Task: estimate the r2SCAN+rVV10 result for MnMg3O4 in I4/mmm, No. 139 (remark: not the ground state; doubtful: it includes the strain energy of another functional's geometry).
Answer: formation energy -2.7 eV per atom